| Formula | Symmetry | Functional | Magnetic moment [μB per atom] |
|---|---|---|---|
| La2InAlO6 (lanthanum indium aluminum oxide) | R-3 | DFT-r2SCAN | 0.00 |
| palladium diarsenide | Pnnm | DFT-r2SCAN | 0.00 |
| Pt3AgZn4 | I4/mmm | DFT-r2SCAN | 0.00 |
| Cr2VO5 (chromium vanadium oxide) | Cc | DFT-r2SCAN | 0.88 |
| K2BaHf2S6 (potassium barium hafnium sulfide) | C2/m | DFT-r2SCAN | 0.00 |
| RbLuHfO4 (rubidium lutetium hafnium oxide) | P2/m | HSEsol | 0.00 |
| anti-Th3P4-type Gd4Sb3 | - | DFT-r2SCAN | 4.43 |
| LiCuO (lithium copper oxide) | I4/mmm | r²SCAN+rVV10 | 0.00 |